DFT results

Within HSE06-D3(BJ)//r2SCAN+rVV10, the reaction In(NMe2)2* + F* + HNMe2(g) → In(NMe2)3* + HF(g) at a top In atom (originally bonded to 6 F) on InF₃(011̄2) (1.17 nm² supercell) (remark: not checked against measurements; a state may be metastable) is found to have an energy of reaction for ligand uptake of 0.91 eV. Within RPBE//r2SCAN+rVV10, the reaction Sc* + F* + HCl(g) → ScCl* + HF(g) at a top Sc atom (originally bonded to 5 F) on fivefold-coordinated site on ScF₃(100) (1.62 nm² supercell) (remark: not checked against measurements) is found to have an energy of reaction for ligand uptake of 0.32 eV. The reaction Zr(py)* + pyridine(g) → Zr(py)2* (py = pyridine) at a top Zr atom (originally bonded to already come out onto the surface, 6.4 Å from its site, and has 6 F) on surface-fluorinated monoclinic ZrO₂(1̄11) (F coverage: 18.0 atoms/nm²) (for a reconstructed variant of the surface, lateral cell area 1.33 nm²) was studied in HSE06-D3(BJ)//r2SCAN+rVV10 (remark: not checked against measurements; crowded by its periodic images; includes a rearrangement of the surface; the surface has many rebuilt forms, and lower ones may exist; the surface is metastable, as it has a lower form), where its energy of reaction for ligand uptake equals -1.70 eV. The reaction Zn* + F* + CH3OH(g) → Zn(OCH3)* + HF(g) at a top Zn atom (originally bonded to 4 F and 1 O) on fluorinated wurtzite ZnO(101̄0) with 11.9 F/nm² (1.34 nm² supercell) was studied in HSE06-D3(BJ)//r2SCAN+rVV10 (remark: not checked against measurements; the surface is metastable, as it has a lower form), where its energy of reaction for ligand uptake equals -0.06 eV.